{"compound": "Fe3Si", "space_group": "Pm-3m, cubic", "system": "element: Fe", "method": "r2SCAN, contact part", "Fermi contact hyperfine field at Fe [T]": 21.0}